Pt4AuZn3 intermetallic in #139 by vdW-DF2 (remark: doubtful: it includes the strain energy of another functional's geometry) => formation energy -0.38 eV/atom
Mn16SnGe in C2/m by PET-OMat-S (machine-learned potential) => formation energy 0.02 eV/atom